Au3 La4 Ni1 (Pmm2)
functional: r2SCAN
width of hyperbolic range: 0.00 eV
mean interband ε2 from 800 to 2500 nm: 33

Cr1 Fe1 Rh2 (I-4m2)
functional: r2SCAN
width of hyperbolic range: 0.00 eV
mean interband ε2 from 800 to 2500 nm: 52

Hf1 Nb1 Sc1 (P4/nmm)
functional: r2SCAN
width of hyperbolic range: 0.00 eV
mean interband ε2 from 800 to 2500 nm: 49

Au4 Pd5 W1 (P4/mmm)
functional: r2SCAN
width of hyperbolic range: 0.00 eV
mean interband ε2 from 800 to 2500 nm: 48